Simulation summary

PBE run on Ga2AlSbAs2 in I-4m2, (100) surface, 8.2 Å film finished: E_vac − E_VBM = 4.8 eV
LDA run on Ga3N2As in Imm2, (1 0 0)-oriented surface, film thickness 5.1 Å finished: E_vac − E_VBM = 5.4 eV
r²SCAN run on GaAs, (1 1 0)-oriented surface, film thickness 16.3 Å finished: E_vac − E_VBM = 5.2 eV [expt.: ionisation energy 5.5 eV (zinc blende, single crystal, (110) face, cleaved in UHV)]
HSE06@PBE run on wurtzite CdS in P6_3mc, (10-10)-oriented surface, film thickness 10.9 Å finished: E_vac − E_VBM = 6.6 eV [expt.: CdS (P63mc): ionisation energy 7.21 eV]
r²SCAN+D3(BJ) run on SnPb6GeI16, atomically thin sheet finished: E_vac − E_VBM = 6.1 eV
optB88-vdW run on Al2Sc3N5 in I4/mmm, (1 1 0)-oriented surface, film thickness 4.3 Å finished: E_vac − E_VBM = 3.6 eV
PBE run on TiSiC2 in P6_3mc, (11-20)-oriented surface, film thickness 6.3 Å finished: E_vac − E_VBM = 4.0 eV
PBE run on InGaSb2 in P3m1, (11-20) surface, 6.8 Å film finished: E_vac − E_VBM = 4.9 eV
rev-vdW-DF2 run on Al2GaPAs2 in P3m1, (11-20)-oriented surface, film thickness 4.0 Å finished: E_vac − E_VBM = 5.8 eV
HSE06@PBE run on α-quartz SiO2 in P3_121, (0001)-oriented surface, film thickness 9.1 Å finished: E_vac − E_VBM = 9.7 eV [expt.: SiO2 (amorphous): ionisation energy 9.4 eV]
r²SCAN run on InSc2BN4 in Cm, (010) surface, 3.4 Å film (remark: doubtful: the cells may differ in a second way, such as a distortion that only some of them made, so their differences needn't come from the stated change) finished: E_vac − E_VBM = 5.2 eV
revPBE+D3(BJ) run on CuLiS in P6_3/mmc, (11-20)-oriented surface, film thickness 7.8 Å finished: E_vac − E_VBM = 5.3 eV
WC run on Hf2S3Se, atomically thin sheet finished: E_vac − E_VBM = 6.1 eV
PBE run on CaO, (0 0 1)-oriented surface, film thickness 14.3 Å finished: E_vac − E_VBM = 4.1 eV
HSE06 run on GaInSe2, atomically thin sheet (remark: doubtful) finished: E_vac − E_VBM = 6.3 eV
PBE run on beta-Si3N4 in P6_3/m, (0001)-oriented surface, film thickness 5.9 Å finished: E_vac − E_VBM = 6.1 eV
LDA run on CaF2, slab cut parallel to the (111) plane, ~9 Å thick finished: E_vac − E_VBM = 8.3 eV
PBEsol run on In3Al3SbP2As3 in P31m, (10-10) surface, 12.4 Å film finished: E_vac − E_VBM = 5.1 eV
PBEsol run on double perovskite TiLa2MgO6, (0 1 0)-oriented surface, film thickness 8.4 Å finished: E_vac − E_VBM = 5.9 eV
HSEsol run on zinc-blende InN, (1 1 0)-oriented surface, film thickness 7.1 Å finished: E_vac − E_VBM = 6.0 eV
PBE0@PBE run on Ga3P2As in Cm, (0 1 0)-oriented surface, film thickness 17.5 Å finished: E_vac − E_VBM = 5.9 eV
PBEsol run on CuPt-ordered AlInP2, (11-20)-oriented surface, film thickness 8.1 Å finished: E_vac − E_VBM = 5.5 eV
r²SCAN run on tetragonal LaOCl, (1 0 0)-oriented surface, film thickness 12.4 Å finished: E_vac − E_VBM = 5.9 eV
LDA run on AlGaAsSb in P3m1, (11-20)-oriented surface, film thickness 6.3 Å finished: E_vac − E_VBM = 5.3 eV
PBE0@PBE run on RbC2N3, slab cut parallel to the (100) plane, around 9 angstroms thick, outermost nitrogen swapped out for phosphorus finished: E_vac − E_VBM = 6.1 eV
r²SCAN+rVV10 run on CdPbSSe in R3m, (11-20)-oriented surface, film thickness 4.2 Å finished: E_vac − E_VBM = 5.3 eV
PBE+D4 run on GaInAsSb in P3m1, (11-20)-oriented surface, film thickness 8.7 Å finished: E_vac − E_VBM = 4.9 eV
PBEsol run on Cd5S3SeTe in R3m, (11-20)-oriented surface, film thickness 6.4 Å finished: E_vac − E_VBM = 5.6 eV
HSEsol run on Zn3MgO4 in R3m, (11-20)-oriented surface, film thickness 8.1 Å finished: E_vac − E_VBM = 6.8 eV
PBEsol run on GeSiN2O in P2_1, (1 0 0)-oriented surface, film thickness 19.2 Å finished: E_vac − E_VBM = 6.8 eV
HSEsol run on TiSiO4 in Cmmm, (0 1 0)-oriented surface, film thickness 9.5 Å finished: E_vac − E_VBM = 8.5 eV
PBEsol run on GaN, (001) film, about 8 Å thick finished: E_vac − E_VBM = 4.7 eV